Calculated properties

According to r2SCAN+rVV10, the reaction [C4H9S]* + ZnEt2 → Et* + [C4H9S]ZnEt (ZnEt2 = diethylzinc) at a full inhibitor layer of butanethiol (bound by BuSH + OH* → C4H9S* + H2O; 3.3 per nm²), less one molecule per cell, on a-HfO₂ with a surface OH coverage of 6.7 per nm² (surface cell area 1.19 nm²) (remark: one patch of a glass that a learned potential made) has a Zn–S distance of the forming or breaking bond in the activated complex of 2.34 Å, a C–Hf distance of the forming or breaking bond in the activated complex of 2.43 Å, a Zn–C distance of the forming or breaking bond in the activated complex of 2.20 Å and a S–Hf distance of the forming or breaking bond in the activated complex of 3.61 Å.